Simulation summary

r2SCAN+rVV10 gives Na$_{7}$C$_{18}$(BH$_{4}$)$_{3}$ (space group #156) a net magnetic moment of 0.00 μB per atom. DFT-r2SCAN gives TaInSi (space group #129) a net magnetic moment of 0.00 μB per atom. HSEsol gives LiP$_{3}$H$_{2}$ (space group #178) a net magnetic moment of 0.00 μB per atom. DFT-HSE06 predicts that GeB$_{4}$O$_{7}$ (space group #31) has a net magnetic moment of 0.00 μB per atom. r2SCANh gives AgBi11In20O48 (space group C2) (remark: the magnetic order is undecided) a net magnetic moment of 0.03 μB per atom. DFT-r2SCAN gives TlYW$_{2}$O$_{8}$ (space group #82) a net magnetic moment of 0.00 μB per atom. r2SCAN+U+rVV10 gives ordered W$_{0.5}$Mo$_{0.5}$O$_{3}$ (space group #14) a net magnetic moment of 0.00 μB per atom. DFT-r2SCAN gives TiV$_{2}$Tc$_{2}$ (space group #166) a net magnetic moment of 0.00 μB per atom. DFT-r2SCAN predicts that Cu$_{4}$Sc$_{3}$GaO$_{8}$ (space group #194) has a net magnetic moment of 0.00 μB per atom. DFT-r2SCAN gives CeThZr$_{4}$N$_{8}$ (space group #38) a net magnetic moment of 0.00 μB per atom. r2SCAN+rVV10 predicts that Li5InTe3 (space group Pnma) has a net magnetic moment of 0.00 μB per atom. DFT-r2SCAN predicts that Co3Zn4 (space group P-3m1) (remark: the magnetic order is undecided) has a net magnetic moment of 0.00 μB per atom.